First-principles data

crystal  space group  system  method  remark  conduction band minimum below the vacuum level [eV]
ScSbSe2Te  R3m  sheet, 2 layers  DFT-LDA  doubtful  5.81